Calculated properties

According to DFT-r2SCAN, Ca substituting for Ga at an a-type threading edge dislocation (TED) in GaN in No. 186 (Burgers vector 1/3⟨11-20⟩, line along [0001], glide plane (1-100), core structure: 8 ring, one defect per 10.4 Å of line) (remark: not checked against measurements) has a core-site defect level (0/-1) above bulk Ev of 0.70 eV and a bulk defect level (0/-1) above Ev of 0.14 eV.
At the DFT-r2SCAN level, Cd substituting for Al at a mixed (a+c) threading dislocation in AlN in No. 186 (1/3⟨11-23⟩(1-100) slip system, dislocation line along [0001], lowest-energy core configuration found, 1 defect per 10.0 Å of dislocation length) (remark: not checked against measurements) shows a core-site defect level (0/-1) above bulk Ev of 1.43 eV and a bulk defect level (0/-1) above Ev of 0.66 eV.
At the DFT-r2SCAN level, N substituting for Si at the C core of the Lomer edge dislocation in SiC in No. 216 (Burgers vector 1/2⟨110⟩, line along ⟨110⟩, glide plane (001), core structure: 5/7 ring, one defect per 12.3 Å of line) (remark: not checked against measurements; the crystal between the cell's cores is strongly sheared) shows a core-site defect level (+1/0) above bulk Ev of 1.35 eV and a bulk defect level (+1/0) above Ev of 1.35 eV.
At the DFT-r2SCAN level, interstitial Cu at the Ga core of the 30° Shockley partial in GaP in F-43m (Burgers vector 1/6⟨112⟩, line along ⟨110⟩, glide plane (111), core structure: glide set, with its core atoms paired along the line, one defect per 15.4 Å of line) (remark: not checked against measurements; includes the potential of a charged line, which depends on the cell) shows a core-site defect level (+1/-1) above bulk Ev of 1.38 eV.
At the DFT-r2SCAN level, Ar_i at the core of the undissociated screw dislocation in Si in No. 227 (Burgers vector 1/2⟨110⟩, line along ⟨110⟩, core structure: glide set, reconstructed with a double period, one defect per 15.4 Å of line) (remark: not checked against measurements) shows a bulk defect level (+1/0) above Ev of 0.21 eV and a bulk defect level (0/-1) above Ev of 0.75 eV.
At the HSE06 on r²SCAN geometries level, Fe_Ga at the As core of the vacancy-type Frank partial in GaAs in No. 216 (b = 1/3⟨111⟩, ξ = ⟨110⟩, SF plane (111), best core geometry from the search, supercell length 16.0 Å per defect along the line) (remark: not checked against measurements; includes the potential of a charged line, which depends on the cell) shows a core-site defect level (0/-1) above bulk Ev of 0.53 eV.